Calculated properties

crystal, space group, case, functional, remark, result
protonolysis reaction MoH(O)2Br(g) + H2(g) → MoH2(O)2(g) + HBr(g), -, -, PW6B95-D3(BJ)//ωB97X-D3(BJ), the same calculation in ωB97M-V missed its lab check on transition metals' reaction enthalpies, enthalpy change of the reaction at 298 K 147.1 kJ mol⁻¹
HCOOH* → HCO* + OH* on ruthenium(0001) with a preadsorbed acac layer of 2.5 acac per nm², -, "1.59 nm² cell, acac: acetylacetonate", rev-vdW-DF2, this method missed its lab check on clean surfaces' barriers, "intrinsic activation energy of the surface step, from the adsorbed reactant 0.15 eV"
"hydroxylated monoclinic HfO2(-111), with 2.3 terminal OH and 2.3 bridging OH per nm²", -, "band of the rock of CH2 bonded to two C (mixed with the rock of CH3 bonded to C; one mode per cell) at the reacting site after the step O-H* + Ru(EtCp)(dmpd) → O-Ru(EtCp)* + Hdmpd (dmpd = 2,4-dimethylpentadienyl), 1.3 nm² cell", DFT-PBEsol, such values missed their lab check in r2SCAN+rVV10; the product may have lower forms, harmonic frequency 759 cm^-1
Cd-substituted perovskite BaZrO3 (1 Cd on Ba sites per 8 formula units), -, "at zero stress, Pm phase, pseudocubic a ≤ b ≤ c, monodomain, 0 K, strain held fixed", DFT (LDA), "not checked against measurements; the cell is polar, so this may be a frozen ferroelectric's response", dielectric constant along a between fields of ±1 MV/cm 38.8; induced polarization along the a axis at E = 1 MV/cm 3.35 μC cm⁻²; energy stored per unit volume at 1 MV/cm in the a direction 1.67 J/cm³
"lone Cl ad-atom directly on InP(110), with no layer in between", -, -, transition-state theory on r²SCAN+rVV10, this method missed its lab check on barriers, per-path rate constant for hopping in the lowest-barrier direction at 25 °C 2.3e+06 s⁻¹; per-path rate constant for hopping in the lowest-barrier direction at 100 °C 3.5e+07 s⁻¹; per-path rate constant for hopping in the lowest-barrier direction at 250 °C 7.9e+08 s⁻¹; per-path rate constant for hopping in the lowest-barrier direction at 400 °C 4.4e+09 s⁻¹
O interstitial in low-density amorphous InGaZnO4 (5.24 g/cm³), -, "at a site where it rests at charge 0 as a peroxide ion, with O bonded to Zn at 1.96 Å, Zn at 2.10 Å, In at 2.23 Å, and O bonded to Zn at 2.01 Å, In at 2.32 Å, Fermi level at the conduction band minimum, against ½O2", DD-PBE0, "a learned potential made the glass; not checked against measurements, and a related check on crystals missed; one site in one model; a lower form exists", formation energy in charge state -2 -2.23 eV
reaction of adsorbed MoH2 with adsorbed H to form adsorbed MoH and adsorbed H2 on the Si-terminated (110) facet of Mo5Si3, -, -, r²SCAN+rVV10//rev-vdW-DF2, the same calculation in rev-vdW-DF2 missed its lab check; a much lower path may exist, transition-state energy relative to the separately adsorbed reactants 2.19 eV
wurtzite ZnS, -, "stress-free, uniform polarization reversal through the layered hexagonal structure", HSE06 on r²SCAN+rVV10 geometries, not checked against measurements, "transition-state energy for polarization switching, relative to the initial polar state 335.1 meV per formula unit"
amorphous phase of In-Ga-Zn-O with 1:2:1 cation stoichiometry, -, "Ga atom (bonded to 4 O; 3.34 Å from the defect) at interstitial H (charge -1; as H on metal; nearest metals Ga at 1.6 Å, Zn at 2.1 Å, In at 2.8 Å, Zn at 3.0 Å and Zn at 3.2 Å)", DFT-r2SCAN, "not checked against measurements; a learned potential made the glass; usually not the lowest form at this charge; without the cell's charged background, about 0.2 eV higher per unit of positive charge; with the core hole its sign may differ", Ga 1s BE shift (initial state only) vs. mean Ga BE of the defect-free film -0.37 eV; defect-induced initial-state shift in the Ga 1s binding energy of the same atom -0.05 eV
germanium, "Fd-3m, No. 227", "ordered alloy with aluminum at a site fraction x = 1/16 on the germanium sublattice, charge-neutral Ge15Al cell with F-43m symmetry, under [111] uniaxial tensile stress, remaining stresses zero", DFT-r2SCAN, -, transverse strain along [1-10] at 1% tensile strain -0.2 %; transverse strain along [1-10] at 2.5% tensile strain -0.5 %; transverse strain along [1-10] at 5% tensile strain -0.9 %; transverse strain along [1-10] at 7.5% tensile strain -1.2 %; transverse strain along [1-10] at 10% tensile strain -1.4 %; transverse strain along [1-10] at 12.5% tensile strain -1.7 %
co-substituted antipolar Pbca-ZrO2 with Sc at a cation fraction of 6.25% and H at an anion fraction of 3.12%, -, "zero stress, one Zr30Sc2O62H2 special quasirandom structure (SQS)", DFT (LDA), not checked against measurements, relative energy with respect to the ferroelectric Pca2_1 phase -11.5 meV per formula unit
Al2O3/GaN(0001), -, Al atom (bonded to 4 O at 1.73 to 1.83 Å; 2.3 Å from the defect's centre; 2.1 Å into the amorphous Al2O3 from the interface at the Ga face (0001) of GaN) at an O vacancy with added 2 H (charge +4; 1.7 Å into the amorphous Al2O3 from the interface at the Ga face (0001) of GaN) in a stack, r²SCAN ΔSCF on HSE06 geometries, atoms' shifts narrowly missed their lab check; one small model of the interface; the glass has partly ordered; includes a wider rearrangement of the stack; the passivant doesn't stay bonded at the defect; the frozen core made Al's shifts 12% off in test molecules, EB − ⟨EB⟩ for Al 2p (average taken inside the amorphous Al2O3 without the defect) 1.80 eV
cubic zinc-blende ZnS with 25% of the cations substituted by Mg, -, "zero stress, one Zn36Mg12S48 special quasirandom structure (SQS)", DFT-PBEsol, not checked against measurements, energy relative to the wurtzite phase 0.5 meV per formula unit
cubic boron arsenide, -, "interstitial ruthenium (Ru_i) diffusion, path: the lowest for long-range travel, charge 0", DFT-r2SCAN, not checked against measurements, "energy barrier to migration with the cell volume changed hydrostatically by -1.5% 2.145 eV; energy barrier to migration with the cell volume changed hydrostatically by +1.5% 1.988 eV; diffusion barrier with -2% equibiaxial strain applied in the (001) plane (most favourable orientation) 2.069 eV; diffusion barrier with +2% equibiaxial strain applied in the (001) plane (most favourable orientation) 1.817 eV; activation energy for migration in the most favorable orientation, uniaxially stressed along [110] to -1% strain 2.051 eV; activation energy for migration in the most favorable orientation, uniaxially stressed along [110] to +1% strain 1.957 eV"
amorphous In-Zn-O with In:Zn = 5:1, -, "O atom (bonded to 3 In and 1 Zn; 2.34 Å from the defect) at an O vacancy holding two H (charge +2; as one H on metal and a hydroxyl; the missing O was bonded to 3 In; nearest metals In at 2.0 Å, In at 2.1 Å, In at 2.3 Å, Zn at 3.4 Å and In at 3.6 Å)", HSE06 on r²SCAN geometries, "such values missed their lab check; a learned potential made the glass; the sign means little, as η is near 1", C_Q(¹⁷O) 1.18 MHz
amorphous In-Ga oxide (In:Ga = 1:5), -, "O atom (bonded to 3 Ga; 2.44 Å from the defect) at an O vacancy with one H 2.2 Å away (charge -1; as H on metal; the missing O was bonded to 3 Ga; the metals nearest to the vacant site are Ga at 1.5 Å, Ga at 1.6 Å, Ga at 2.2 Å, In at 3.2 Å and Ga at 3.4 Å)", DFT-r2SCAN, "such values missed their lab check; a learned potential made the glass; metals trap two of the electrons, and in HSE06 such forms are almost never as stable as charge +1", C_Q(¹⁷O) 6.79 MHz; EFG tensor asymmetry 0.69
Nb in place of one Co atom 0.1 Å below the Co/Si-terminated CoSi(100) surface, -, -, r²SCAN+rVV10 on rescaled rev-vdW-DF2 geometries, the same calculation in rev-vdW-DF2 missed its lab check on pure metals; the slab may have a lower magnetic state, segregation energy relative to the equivalent site 4.3 Å below the surface (negative if this site is favored) -1.93 eV
clean Co(0001) surface, -, "Cl atom (bonded to 3 Co of the surface) of the adsorbed product of the step WCl5 → WCl4* + Cl*, adsorption density 1.19 nm⁻²", RPBE ΔSCF on r²SCAN+rVV10 geometries, "its lab check passed, but had no case like this; the program warned about the relaxation's electronic state; the product may have lower forms", "EB(Cl 2p3/2) (EF = 0, calibrated to one experimental line) 198.61 eV"
c-CH2CH2CH2CH2CH2CH2CHCH/Rh(100), -, -, rev-vdW-DF2, this method missed its lab check, adsorption energy ΔE_ads (exothermic negative) -1.87 eV; E_form using CH4 gas and H2 gas as references 4.99 eV
tungsten trioxide, "P21/c, No. 14", Cd_W center, r²SCAN with HSE06 band edges, a charge may not be stable, zero-phonon line for electron capture in charge state +1 1.76 eV; E_rel (e⁻ capture at q = +1) 1.10 eV
"uncovered (100) face of Si0.5Ge0.5, reconstructed into asymmetric dimers with primitive (2×2) periodicity", -, "C atom (in C5MoO5; bonded to O and Mo; one of 5 alike) of reacted Mo(CO)6 (split into C5MoO5 (on Ge and Si) and CO (on Si)), adsorption density 0.82 nm⁻²", r²SCAN+rVV10, one random arrangement of the alloy; other products may be lower, internuclear distance of the carbon-oxygen bond 1.14 Å; internuclear distance of the carbon-molybdenum bond 2.06 Å; z − z(top heavy atom of the adsorbate-free surface) 2.3 Å
"B/P co-doped amorphous silica (3 B and 2 P per 14 Si, Si28B6P4O75 supercell)", -, "reaction P=O + HCl → P(Cl)-OH of one molecule with one P=O bond, for one 1.45 Å bond taken as typical, with the attacked P fourfold coordinated by O at 1.45, 1.57, 1.57 and 1.58 Å and the doubly bonded O 1-fold coordinated by P", r²SCAN on r²SCAN+rVV10 geometries, "barely checked against measurements; the glass is a bond-switching model; probably about 0.2 eV too low, to judge by coupled cluster on molecules", ETS (vs. free gas + empty glass) 1.18 eV; reaction barrier measured from the molecule's most stable state beside the bond 1.51 eV
pre-reactive complex of the gas-phase protonolysis reaction Ta(N(CH3)2)5 + H2O2 -> Ta(N(CH3)2)4(OOH) + HN(CH3)2, -, in the singlet electronic state, PBE0-D3(BJ)//ωB97X-D3(BJ), not checked against measurements, "H(298 K) − ΣH(free reactants, 298 K) -34.9 kJ mol⁻¹"
gaseous La(NH2)(NMe2)2, -, name: amidobis(dimethylamido)lanthanum, G0W0@ωB97X-D3(BJ)//ωB97X-D3(BJ), not checked against measurements, "binding energy of the occupied level numbered 13 from the HOMO, degenerate sets counted once 22.3 eV; binding energy of the occupied level numbered 14 from the HOMO, degenerate sets counted once 23.5 eV; binding energy of the occupied level numbered 15 from the HOMO, degenerate sets counted once 24.2 eV; binding energy of the occupied level numbered 16 from the HOMO, degenerate sets counted once 24.7 eV; binding energy of the occupied level numbered 17 from the HOMO, degenerate sets counted once 25.4 eV; binding energy of the occupied level numbered 18 from the HOMO, degenerate sets counted once 26.8 eV"